Simulation summary

Q: What does PET-OMAD-S (machine-learned potential) give for orthorhombic ZrTiN [Pmmn]?
A: The average volume per atom is 14.1 A^3/atom.

Task: estimate the DFT-PBEsol result for neutral Xe at an interstitial site in trigonal TlSbTeO6 [P312] (27-atom cell).
Answer: computed largest energy gap near the Fermi level 1.599 eV and computed energy gap between occupied and unoccupied states 1.599 eV

Q: What does DFT-r2SCAN give for the (10-10) hexagonal ScRuIn surface [P-62m] (17.5 Å film)?
A: The surface energy γ is 1.44 J/m2.

Q: What does DFT-r2SCAN give for the (100) monoclinic MoRuGe4 surface [P2_1/m] (12.6 Å film)?
A: The electron work function is 4.66 eV.

Task: estimate the DFT-HSE06 result for the (001) orthorhombic Lu2Te3 surface [Fddd] (6.3 Å film).
Answer: computed smallest direct gap 1.884 eV

Q: What does vdW-DF3-opt1 give for a (100) surface slab of Pb4CdTe5 (about 8 Å thick ({322} on the underlying cubic axes))?
A: The electron affinity (EA) is 4.28 eV.

Q: What does mBEEF give for monoclinic CaAg6Al6 [C2/m]?
A: The mean density of states in a window of roughly ±0.4 eV centred on EF is 0.278 states/eV per atom.

Q: What does r²SCAN+SOC give for the (001) surface of SrPd4Si2 [P42/mnm] (3.8 Å film) (remark: doubtful: it includes the strain energy of another functional's geometry)?
A: The surface energy γ is 1.32 J/m2.

Task: estimate the DFT-r2SCAN result for As incorporated on the S sublattice (site 2 of 2) in monoclinic Na3BS3 [C2/c] (1 in 12).
Answer: cell spin magnetic moment 1 μ_B and largest local spin magnetic moment μ_spin 0.246 μ_B

Task: estimate the DFT-r2SCAN result for the (001) tetragonal YNi4As2 surface [P4_2/mnm] (7.5 Å film).
Answer: mean density of states in a window of roughly ±0.2 eV centred on EF 0.918 states/eV per atom

Q: What does PET-MAD-S 1.6 (machine-learned potential) give for trigonal CsLiHgF6 [P312]?
A: The average volume per atom is 18.6 A^3/atom.

Q: What does DFT-r2SCAN give for tetragonal Ti8AgAuGa6 [I4/mmm]?
A: The ρ is 7.289 g/cm³, the mean nearest-neighbour distance is 2.783 Å, the lattice constant a is 3.982 Å, the c-axis lattice parameter is 31.79 Å, the mean bond length at the Au site for 12-fold coordination is 2.864 Å and the mean bond length at the Ag site for 12-fold coordination is 2.864 Å.